Calculated properties

1. amorphous In-Ga-Zn oxide (In:Ga:Zn = 2:1:3), Zn atom (bonded to 4 O; 3.68 Å from the defect) at an O vacancy (charge 0; the missing O was bonded to 2 In, 1 Ga and 1 Zn; nearest metals In at 1.7 Å, Zn at 1.9 Å, Ga at 2.1 Å, In at 2.7 Å and Zn at 3.7 Å): LAK on r2SCAN geometries (remark: such values missed their lab check; a learned potential made the glass) C_Q (e²qQ/h) of ⁶⁷Zn 24.6 MHz
2. amorphous In-Zn-O with In:Zn = 1:2, Zn atom (bonded to 4 O at 1.94 to 2.01 Å) (the lower in coupling of 2 such), defect-free, quenched sample 7: HSE06 on r2SCAN geometries (remark: such values missed their lab check; a learned potential made the glass) C_Q (e²qQ/h) of ⁶⁷Zn -16.1 MHz
3. amorphous In-Zn-O with In:Zn = 1:3, Zn atom (bonded to 3 O and 1 H; to 4 O without the defect; 2.14 Å from the defect) at an O vacancy holding one H (charge +1; as H on metal; the missing O was bonded to 4 Zn; nearest metals Zn at 1.9 Å, Zn at 2.0 Å, Zn at 2.1 Å, Zn at 2.7 Å and Zn at 3.4 Å): HSE06 on r2SCAN geometries (remark: such values missed their lab check; a learned potential made the glass) C_Q (e²qQ/h) of ⁶⁷Zn 35.1 MHz
4. amorphous Ga-Zn-O with Ga:Zn = 1:2, Zn atom (bonded to 3 O and 1 H; to 4 O without the defect; 1.97 Å from the defect) at an O vacancy holding one H (charge +1; as H on metal; the missing O was bonded to 1 Ga and 3 Zn; nearest metals Ga at 1.9 Å, Zn at 2.0 Å, Zn at 2.5 Å, Zn at 2.6 Å and Zn at 3.5 Å): HSE06 on r2SCAN geometries (remark: such values missed their lab check; a learned potential made the glass) C_Q (e²qQ/h) of ⁶⁷Zn 33.8 MHz
5. amorphous Ga-Zn-O with Ga:Zn = 1:1, Zn atom (bonded to 4 O; 3.28 Å from the defect) at an O vacancy (charge 0; the missing O was bonded to 1 Ga and 3 Zn; nearest metals Zn at 1.6 Å, Ga at 1.6 Å, Zn at 1.8 Å, Ga at 3.0 Å and Zn at 3.0 Å): r2SCAN (remark: such values missed their lab check; a learned potential made the glass) C_Q (e²qQ/h) of ⁶⁷Zn -18.3 MHz, quadrupolar asymmetry parameter η$_Q$ 0.41
6. amorphous In-Ga-Zn oxide (In:Ga:Zn = 1:3:6), Zn atom (bonded to 3 O and 1 H; to 5 O without the defect; 1.80 Å from the defect) at two interstitial H from a split H2 (charge 0; as one H on metal and a hydroxyl; the metals nearest to either H are Zn at 1.7 Å, Zn at 1.8 Å, Ga at 2.3 Å, Zn at 2.5 Å and In at 2.7 Å): LAK on r2SCAN geometries (remark: such values missed their lab check; a learned potential made the glass; the sign means little, as η is near 1) C_Q (e²qQ/h) of ⁶⁷Zn -26.2 MHz
7. amorphous Ga-Zn oxide (Ga:Zn = 1:5), Zn atom (bonded to 4 O; 2.43 Å from the defect) at interstitial H (charge -1; as a hydroxyl; nearest metals Zn at 2.4 Å, Zn at 2.6 Å, Zn at 2.7 Å, Zn at 2.7 Å and Zn at 2.7 Å): r2SCAN (remark: such values missed their lab check; a learned potential made the glass; metals trap two of the electrons, and in HSE06 such forms are almost never as stable as charge +1; includes a lasting rearrangement of the glass) C_Q (e²qQ/h) of ⁶⁷Zn -18.7 MHz, quadrupolar asymmetry parameter η$_Q$ 0.74
8. amorphous In-Zn-O with In:Zn = 1:5, Zn atom (bonded to 4 O; 2.78 Å from the defect) at interstitial H (charge -1; as H on metal; nearest metals Zn at 1.7 Å, In at 1.9 Å, Zn at 2.7 Å, Zn at 2.8 Å and Zn at 3.0 Å): r2SCAN (remark: such values missed their lab check; a learned potential made the glass; usually not the lowest form at this charge; includes a lasting rearrangement of the glass) C_Q (e²qQ/h) of ⁶⁷Zn -18.9 MHz, quadrupolar asymmetry parameter η$_Q$ 0.45